First-principles data

SiI₄ adsorbate on the Co/Si-terminated CoSi₂(110) facet; detailed balance with unit sticking on rev-vdW-DF2 (remark: this method missed its lab check on binding energies); log₁₀ of the desorption rate coefficient in s⁻¹ at 200 °C 3.9; log₁₀ of the desorption rate coefficient in s⁻¹ at 300 °C 6.1; log₁₀ of the desorption rate coefficient in s⁻¹ at 400 °C 7.6
CH₃CH(CH₃)NCH₂ on Al-terminated NiAl(100); detailed balance with unit sticking on rev-vdW-DF2 (remark: this method missed its lab check on binding energies); log₁₀ of the desorption rate coefficient in s⁻¹ at 200 °C -10.6; log₁₀ of the desorption rate coefficient in s⁻¹ at 300 °C -5.6; log₁₀ of the desorption rate coefficient in s⁻¹ at 400 °C -2.1
H₂O on Al-terminated Ni₂Al₃(101̄1); detailed balance with unit sticking on rev-vdW-DF2 (remark: this method missed its lab check on binding energies); log₁₀ of the desorption rate coefficient in s⁻¹ at 200 °C 7.9; log₁₀ of the desorption rate coefficient in s⁻¹ at 300 °C 9.1; log₁₀ of the desorption rate coefficient in s⁻¹ at 400 °C 9.9
adsorbed cyclic CH(SiI₃)CHCHCHCH on the Ti₅Si₃(0001) surface exposing both Si and Ti; detailed balance with unit sticking on r2SCAN+rVV10//rev-vdW-DF2 (remark: the same calculation in rev-vdW-DF2 missed its lab check on binding energies; run without spin, with rev-vdW-DF2's change with spin added; the program warned about an electronic state; some starts fell apart, so it may be short-lived); log₁₀ of the desorption rate coefficient in s⁻¹ at 200 °C -7.7; log₁₀ of the desorption rate coefficient in s⁻¹ at 300 °C -3.0; log₁₀ of the desorption rate coefficient in s⁻¹ at 400 °C 0.3
AlF adsorbed on Rh(100); detailed balance with unit sticking on RPBE//rev-vdW-DF2 (remark: the same calculation in rev-vdW-DF2 missed its lab check on binding energies); log₁₀ of the desorption rate coefficient in s⁻¹ at 200 °C -17.5; log₁₀ of the desorption rate coefficient in s⁻¹ at 300 °C -11.7; log₁₀ of the desorption rate coefficient in s⁻¹ at 400 °C -7.7